With r²SCAN, we obtain for Ag₆RuF₁₂ (R3̄) an elastic constant (C15) of -1.0 GPa.
Calculations on C₁₄H₂₄CuN₂O₁₀S₄ (P1̄) with r2SCAN+rVV10 yield an elastic constant (C45) of 0.7 GPa, an elastic constant (C46) of 1.9 GPa and an elastic constant (C56) of -1.5 GPa.
With r²SCAN, we obtain for Ca₂Rh₂Zn (C2/c) an elastic constant (C11) of 125 GPa, an elastic constant (C12) of 53.0 GPa, an elastic constant (C13) of 73.8 GPa, an elastic constant (C22) of 105 GPa, an elastic constant (C23) of 45.1 GPa and an elastic constant (C33) of 113 GPa.
With r²SCAN, we obtain for PdAu₄Zn₃ (I4/mmm) an elastic constant (C11) of 175 GPa, an elastic constant (C12) of 128 GPa, an elastic constant (C13) of 134 GPa, an elastic constant (C33) of 166 GPa, an elastic constant (C44) of 53.7 GPa and an elastic constant (C66) of 31.1 GPa.
Calculations on H10B2N2 (Pc) with r2SCAN+rVV10 yield an elastic constant (C44) of 3.7 GPa, an elastic constant (C55) of 16.7 GPa, an elastic constant (C66) of 10.9 GPa, an elastic constant (C15) of 6.7 GPa, an elastic constant (C25) of -3.7 GPa and an elastic constant (C35) of 7.4 GPa.
With r2SCAN+rVV10, we obtain for EuOBr (P4/nmm) an elastic constant (C11) of 143 GPa, an elastic constant (C12) of 37.9 GPa, an elastic constant (C13) of 26.3 GPa, an elastic constant (C33) of 24.5 GPa, an elastic constant (C44) of 25.0 GPa and an elastic constant (C66) of 41.7 GPa.
With r²SCAN, we obtain for LaYCu2O2S2 (P4mm) an elastic constant (C11) of 192 GPa, an elastic constant (C12) of 50.1 GPa, an elastic constant (C13) of 63.0 GPa, an elastic constant (C33) of 122 GPa, an elastic constant (C44) of 21.5 GPa and an elastic constant (C66) of 48.4 GPa.
Calculations on C7H11NO8Sr (P-1) with r2SCAN+rVV10 yield an elastic constant (C45) of 9.4 GPa, an elastic constant (C46) of 0.0 GPa and an elastic constant (C56) of 0.0 GPa.
With r²SCAN, we obtain for Ag₂MgSiS₄ (I4̄) an elastic constant (C11) of 79.9 GPa, an elastic constant (C12) of 55.0 GPa, an elastic constant (C13) of 55.0 GPa, an elastic constant (C33) of 75.7 GPa, an elastic constant (C44) of 19.7 GPa and an elastic constant (C66) of 25.4 GPa.
Calculations on RuPt2 (Immm) with r²SCAN yield an elastic constant (C11) of 455 GPa, an elastic constant (C12) of 219 GPa, an elastic constant (C13) of 163 GPa, an elastic constant (C22) of 376 GPa, an elastic constant (C23) of 202 GPa and an elastic constant (C33) of 421 GPa.
With r²SCAN, we obtain for ScTiFeSi₂ (C2/m) an elastic constant (C46) of -6.8 GPa.
With r²SCAN, we obtain for SrAs₂O₆ (P6₃/mcm) an elastic constant (C11) of 287 GPa, an elastic constant (C12) of 124 GPa, an elastic constant (C13) of 55.0 GPa, an elastic constant (C33) of 160 GPa and an elastic constant (C44) of 42.1 GPa.
With r²SCAN, we obtain for Pd₈Zn₂Al (C2/m) an elastic constant (C11) of 253 GPa, an elastic constant (C12) of 143 GPa, an elastic constant (C13) of 115 GPa, an elastic constant (C22) of 211 GPa, an elastic constant (C23) of 150 GPa and an elastic constant (C33) of 260 GPa.
Calculations on Sc3Rh4Sb (R-3m) with r²SCAN (remark: elastically unstable) yield an elastic constant (C11) of 225 GPa, an elastic constant (C12) of 140 GPa, an elastic constant (C13) of 115 GPa, an elastic constant (C33) of 237 GPa, an elastic constant (C44) of -7.3 GPa and an elastic constant (C14) of -37.5 GPa.
With r²SCAN, we obtain for Ti3V4Mo2 (C2/m) an elastic constant (C44) of 42.4 GPa, an elastic constant (C55) of 56.5 GPa, an elastic constant (C66) of 56.1 GPa, an elastic constant (C15) of 12.1 GPa, an elastic constant (C25) of 8.5 GPa and an elastic constant (C35) of -13.1 GPa.
Calculations on ZrMoB₃ (Cmcm) with r²SCAN yield an elastic constant (C11) of 448 GPa, an elastic constant (C12) of 180 GPa, an elastic constant (C13) of 153 GPa, an elastic constant (C22) of 568 GPa, an elastic constant (C23) of 101 GPa and an elastic constant (C33) of 586 GPa.
With r²SCAN, we obtain for LaCuGeN (P4/nmm) an elastic constant (C11) of 179 GPa, an elastic constant (C12) of 73.7 GPa, an elastic constant (C13) of 85.5 GPa, an elastic constant (C33) of 250 GPa, an elastic constant (C44) of 74.7 GPa and an elastic constant (C66) of 53.2 GPa.
With r2SCAN+rVV10, we obtain for C₅H₁₀Br₂O₂ (P2₁/c) an elastic constant (C11) of 37.7 GPa, an elastic constant (C12) of 7.0 GPa, an elastic constant (C13) of 9.7 GPa, an elastic constant (C22) of 18.2 GPa, an elastic constant (C23) of 10.9 GPa and an elastic constant (C33) of 19.7 GPa.
Calculations on YPTeSe₃ (P1̄) with r2SCAN+rVV10 yield an elastic constant (C24) of -1.5 GPa, an elastic constant (C25) of 0.3 GPa, an elastic constant (C26) of -7.4 GPa, an elastic constant (C34) of 1.2 GPa, an elastic constant (C35) of 1.8 GPa and an elastic constant (C36) of 0.8 GPa.
With r2SCAN+rVV10, we obtain for GaV2Te4 (C2/m) an elastic constant (C46) of -0.3 GPa.
Calculations on Cs3Sn2(SO4)2Cl3 (C2/m) with r²SCAN yield an elastic constant (C44) of 7.8 GPa, an elastic constant (C55) of 8.4 GPa, an elastic constant (C66) of 8.0 GPa, an elastic constant (C15) of -2.8 GPa, an elastic constant (C25) of 1.2 GPa and an elastic constant (C35) of -1.3 GPa.
Calculations on C4H10CaN2O10 (C2/c) with r2SCAN+rVV10 yield an elastic constant (C46) of -4.2 GPa.
Calculations on tolbachite (copper(II) chloride) (C2/m) with r2SCAN+rVV10 yield an elastic constant (C44) of 5.9 GPa, an elastic constant (C55) of 7.1 GPa, an elastic constant (C66) of 12.9 GPa, an elastic constant (C15) of 1.9 GPa, an elastic constant (C25) of -1.3 GPa and an elastic constant (C35) of 0.8 GPa.
Calculations on NaTbSe2 (R-3m) with r2SCAN+rVV10 yield an elastic constant (C11) of 100 GPa, an elastic constant (C12) of 25.4 GPa, an elastic constant (C13) of 23.8 GPa, an elastic constant (C33) of 63.0 GPa, an elastic constant (C44) of 26.9 GPa and an elastic constant (C14) of 6.6 GPa.